With DFT-PBEsol, we obtain for the (110) surface plane of Al3Rh2Ti (P4/mmm) (6.2 Å thick) a surface energy per unit area of 2.04 J m-2.